Computed values

Compound & Symmetry & System & Functional & Remark & Result \\
\hline
Pt_Mo in free-standing monolayer 2H-MoSe$_2$ & - & - & rev-vdW-DF2 & a lower bound, as the guest's own compounds aren't counted; not checked against measurements & E$_{form}$ of the neutral defect, Mo-rich, Pt reference: fcc bulk 3.87 eV; E$_{form}$ of the neutral defect, Se-rich, Pt reference: fcc bulk 2.03 eV \\
α-cristobalite SiO$_2$(101) surface with 4.9 single silanol groups per nm² & - & N atom (in C8H18MoN2; bonded to C and Mo; accepting an H bond from O; one of 2 alike) of the adsorbed product of the step O-Mo(NtBu)2(NMe2)* + H → O-Mo(NtBu)2* + HNMe2 (earlier: Mo(NtBu)2(NMe2)2 binds at O-H and loses NMe2 as HNMe2), coverage 0.61 × 10¹⁴ cm⁻² & HSE06 ΔSCF on r2SCAN+rVV10 geometries & not checked against measurements; the product may have lower forms & core-level N 1s binding-energy shift (relative to N bonded to C and Mo in gaseous Mo(NtBu)2(NMe2)2) 0.74 eV \\
Rh_Ta in a-Ta$_2$N & - & site-averaged & r2SCAN meta-GGA & not checked against measurements; a learned potential made the glass; only 2 sites gave a value; sites were chosen for an easy hop of the host's atom & vacancy exchange barrier with a neighboring Ta vacancy 0.55 eV \\
CHF$_3$ on an initially clean (010) face of NiSi, orthorhombic Pnma cell, shortest axis b & - & non-dissociative adsorption, θ = 0.89 nm⁻² & vdW-DF2 & not checked against measurements; the thin slab distorts; the surface is metastable, as it has a lower form & E$_{ad}$ (negative values indicate attraction to the surface) -0.19 eV \\
Mg substituting for Al at the Σ3 (112)[1-10] symmetric tilt grain boundary in CsCl-type NiAl & - & 1.24 solute atoms per nm² & r2SCAN meta-GGA & not checked against measurements & segregation energy relative to the equivalent site in bulk NiAl (negative if bound), most stable site -0.11 eV \\
a-InGaZnO$_4$ (low density, 4.75 g/cc) & - & Zn atom (bonded to 4 O; 3.70 Å from the defect) at an O vacancy (charge +2; the missing O was bonded to 1 In, 1 Ga and 1 Zn; nearest metals Ga at 2.1 Å, In at 2.5 Å, Zn at 2.5 Å, In at 3.3 Å and Ga at 3.4 Å) & r2SCAN meta-GGA & not checked against measurements; a learned potential made the glass; without the cell's charged background, about 0.2 eV higher per unit of positive charge; with the core hole its sign may differ & initial-state Zn 1s core-level shift (CLS) from the mean Zn binding energy in the defect-free film -0.15 eV; initial-state Zn 1s core-level shift (CLS) from the same atom's binding energy in the pristine structure 0.20 eV \\
transition state for the gas-phase silylation reaction WCl$_5$ + Si$_2$H$_6$ → W(SiH$_3$)Cl$_4$ + SiH$_3$Cl & - & S = 1/2 pathway & ωB97X-D3(BJ) & - & W-Cl distance (breaking bond) 2.57 Å; Mayer bond index of the breaking W···Cl bond 0.50; breaking Si-Si bond distance 2.53 Å; Mayer bond order (MBO) of the Si–Si bond being broken 0.60; bond-forming W···Si distance 2.59 Å; BO_Mayer(W–Si) of the forming bond 0.69 \\
monoclinic NbRh & P2/m, monoclinic & - & LAK & not checked against measurements; the lattice has imaginary phonons at 295 K in one or more functionals & ballistic conductance per unit area across the (111) plane 1.03 ×10¹⁵ S/m²; average Sharvin conductance per unit area over all plane orientations 0.956 ×10¹⁵ S/m² \\